Calculated properties

formula & case & method & remark & result \\
\hline
reaction MoCp(CO)2(NO)* → MoCp(CO)2* + NO* on Mo(110) & - & optB88-vdW//rev-vdW-DF2 & this method puts whole depositions too far uphill & Δ$_r$E for separately adsorbed species -0.37 eV \\
reaction Ir(hfac)* + O* → Ir* + CF3C(O)2CHC(CF3)O* on Ir(211) & hfac: hexafluoroacetylacetonate & r2SCAN+rVV10//rev-vdW-DF2 & this method puts whole depositions too far uphill & Δ$_r$E for separately adsorbed species 1.14 eV \\
bare Ru(0001) surface & reaction [C5H7O2]* + Ru(cymene)(chd) → [C5H7O2]Ru(cymene)* + chd (Ru(cymene)(chd) = (1,3-cyclohexadiene)(p-cymene)ruthenium) at a full inhibitor layer of acetylacetone (enol) (bound by Hacac → C5H7O2* + ½ H2; 2.5 per nm²), 1.57 nm² supercell & optB88-vdW//r2SCAN+rVV10 & not checked against measurements; other bonds change too & ΔE$_r$ for non-interacting reactants going to non-interacting products 1.97 eV \\
the reaction BBr* → B* + Br* on W(110) & - & r2SCAN+rVV10//rev-vdW-DF2 & not checked against measurements & Δ$_r$E for separately adsorbed species -0.97 eV \\
SiH$_2$OC(CH$_3$)(CHC(CH$_3$)(O))* → SiH$_2$* + acac* on Ni(111) & acac: acetylacetonate & RPBE//rev-vdW-DF2 & not checked against measurements & Δ$_r$E for separately adsorbed species 0.23 eV \\
the reaction Rh(MeCp)* + O* → Rh* + cyclo[C(CH3)(O)CHCHCHCH]* on Rh(111) & - & optB88-vdW//rev-vdW-DF2 & this method puts whole depositions too far uphill & Δ$_r$E for separately adsorbed species 1.16 eV \\
bare Ti(0001) surface & etch step XeF2(g) → F (on 3 Ti) + XeF (on 3 Ti) (XeF2 breaking its Xe-F bond), 1.19 nm² surface cell & RPBE//r2SCAN+rVV10 & not checked against measurements; its electronic state is in doubt; r2SCAN+rVV10's magnetism here may be an artefact & ΔE$_{rxn}$ (separated reactants → product) -4.58 eV \\
amorphous SiO$_2$ film surface with an areal OH density of 4.1/nm² & reaction C2F3O2* + H* → CF3COOH at a full inhibitor layer of CF3COOH (bound by CF3COOH + OH* → C2O2F3* + H2O; 3.4 per nm²), 1.45 nm² supercell & r2SCAN+rVV10 & this method missed its lab check on layers' densities and losses; one patch of a glass that a learned potential made; the adsorbed product is no minimum; the slab has a lower form & reaction energy ΔE, products in the adsorbed state 0.73 eV; E$_{des}$ of the gaseous product 0.74 eV \\
*CH$_3$N(CH$_2$)CH$_3$ → *CH$_3$N(CH)CH$_3$ + *H on the Al/Co-terminated CoAl(110) facet & - & optB88-vdW//rev-vdW-DF2 & not checked against measurements & Δ$_r$E for separately adsorbed species -0.29 eV \\
Al$_2$O$_3$ (amorphous, bare surface) & reaction [C4H12NSi]* + Hf(NMe2)4 → NMe2* + [C4H12NSi]Hf(NMe2)3* (Hf(NMe2)4 = tetrakis(dimethylamido)hafnium) at a full inhibitor layer of (dimethylamino)trimethylsilane (bound by SiMe3(NMe2) → SiC4H12N* + CH3*; 0.9 per nm²), 1.11 nm² supercell & rev-vdW-DF2//r2SCAN+rVV10 & not checked against measurements; one patch of a glass that a learned potential made & reaction energy from the separated reactants to the adsorbed products -0.66 eV \\
a-Hf$_2$Si$_2$O$_5$N$_2$ & reaction Hf-O + HF → Hf-F + H-O of one molecule with one Hf-O bond, attack on Hf (linked to 3 O, 2 N) with O leaving (linked to 1 Si, 2 Hf, at 117° and 129° to the breaking bond), for one representative linkage of 2.23 Å & r2SCAN+rVV10 & this method missed its lab check on reaction energies; a learned potential made the glass; other bonds change too; the search is unsure in glasses with a metal; the molecule falls apart with no barrier & ΔE$_r$ with respect to the isolated gas molecule and the empty glass host (exothermic if < 0) -0.03 eV \\
fluorinated β-Ga2O3(010), with 11.6 F per nm² & ligand transfer F* + Al(CH3)3 → CH3* + AlF(CH3)2, which hands CH3 to a top Ga atom (originally bonded to 3 F and 2 O; already with 2 CH3 in place of as many F; already 2.8 Å from its original site), 1.37 nm² cell & RPBE//r2SCAN+rVV10 & not checked against measurements; a surface atom is also pulled from its site; the surface is metastable, as it has a lower form & E(adsorbed products) − E(separated reactants) 0.27 eV \\
formation of Mo(NH$_2$)Br* and H* from Mo(NH$_3$)Br* on the Mo/N-terminated β-Mo$_2$N(001) slab & - & r2SCAN+rVV10//rev-vdW-DF2 & this method puts whole depositions too far uphill; the program warned about an electronic state & Δ$_r$E for separately adsorbed species -0.96 eV \\
reaction TiCpCl2* + AlH(CH3)2Cl* → TiHCpCl2* + Al(CH3)2Cl* on Al-terminated γ-TiAl(110) & - & optB88-vdW//rev-vdW-DF2 & this method puts whole depositions too far uphill; a bond is so stretched that an adsorbate may be little more than its pieces & Δ$_r$E for separately adsorbed species -0.26 eV \\
amorphous Ta$_2$O$_5$ film surface with an areal OH density of 4.7/nm² & reaction O-[C4H12NSi]* + Hf(NMe2)4 → O-Hf(NMe2)3* + [C4H12NSi]NMe2 (Hf(NMe2)4 = tetrakis(dimethylamido)hafnium) at a full inhibitor layer of bis(dimethylamino)dimethylsilane (bound by SiMe2(NMe2)2 + H* → SiC4H12N* + C2H7N; 3.1 per nm²), less one molecule per cell,, 1.27 nm² supercell & r2SCAN+rVV10 & not checked against measurements; one patch of a glass that a learned potential made; other bonds change too; the slab has a lower form & reaction energy from the separated reactants to the adsorbed products 0.06 eV; ΔE$_r$ for non-interacting reactants going to non-interacting products -0.45 eV \\
*AlHI → *AlH + *I on the Al/Ni-terminated NiAl(110) facet & - & r2SCAN+rVV10//rev-vdW-DF2 & this method puts whole depositions too far uphill & Δ$_r$E for separately adsorbed species 0.02 eV \\